DFT results

compound  symmetry  case  functional  remark  result
ordered InSe0.5S0.5  P2/m  -  DFT (PBEsol)  -  unit-cell edge length a 4.439 Å; b lattice parameter 4.037 Å; cell length c 10.87 Å; mass density 5.811 g/cm³; mean NN distance 2.569 Å; conventional unit-cell parameter β 90.72 °
Sc5SbSe4  C2/m  Te at the Se position (site 1 of 2), 1 out of 12  DFT (PBEsol)  -  D(E) averaged from about 0.4 eV below to about 0.4 eV above EF 0.552 states/eV per atom
La5Ga2Sn  I4/mcm  neutral H interstitial, 32-atom cell  DFT (LDA)  -  D(E) averaged from about 0.4 eV below to about 0.4 eV above EF 1.124 states/eV per atom
IrTaSr  P4/nmm  -  DFT (PBEsol)  without LO-TO splitting  highest optical phonon frequency at Γ 193 cm-1
NiIrScY  F-43m  (110) facet, 6.9 Å thick layer  HISS  -  work function 3.57 eV
MnAg2GeS4  I-4  P at the S position, 1 out of 16  DFT (LDA)  -  M_tot per cell 1 Bohr magnetons; largest atomic spin magnetic moment 4.521 Bohr magnetons
AgSn4Sb5  I4/mmm  -  PET-OMat-S (machine-learned potential)  without LO-TO splitting  highest optical phonon frequency at Γ 141 cm-1
Au3CuIn2  P4mm  -  DFT (PBEsol)  -  D(E) averaged from about 0.4 eV below to about 0.4 eV above EF 0.331 states/eV per atom
VMnFeCo  F-43m  (110) surface, 6.0 Å film  DFT (PBEsol)  doubtful  surface energy σ 2.89 J m-2
MoP  P3m1  Bi at the Mo position, 1 out of 18  HISS  -  D(E) averaged from about 0.4 eV below to about 0.4 eV above EF 0.268 states/eV per atom
ordered Hf2.5Zr3.5FeNi  C2  -  DFT (r2SCAN)  doubtful: it includes the strain energy of another functional's geometry  formation energy per atom -0.05 eV atom⁻¹
BiCa4Te2Br  I4/mmm  Se at the Te position, 1 out of 10  hybrid DFT (HSE06)  doubtful: it includes the strain energy of another functional's geometry  substitutional energy -0.57 eV